First-principles data

Compound	Space group	Theory	Calculated VBM–CBM gap [eV]
BrCa₂CdI₅	Cm, No. 8	r2SCAN+D3(BJ)	3.1
LaPd₂Sn	R3̄m, No. 166	PBEsol	0.0
K2Li2SnTe4	Fmm2	mTASK	2.0
AlInO₇Si₂	C2, No. 5	LDA	3.6